Computed values

We ran PET-OMat-S (machine-learned potential) on Fe₅Al₃ [Cmmm] (uniaxial strain ε = -0.75% along [001]) and found that its V/N is 11.6 Å3/atom.

When Ga5NPAs3 [P1] (Cm order with 37% unlike pairs) is calculated with GFN1-xTB (tight binding), the V/N is 21.1 Å3/atom.